Simulation summary

Na2CuAgCo4O8 (P-1) was studied in DFT-PBE (remark: doubtful: it includes the strain energy of another functional's geometry), where its energy of mixing from NaAgCo2O4 and NaCuCo2O4 in the C2/m structure equals 8.386 meV/atom.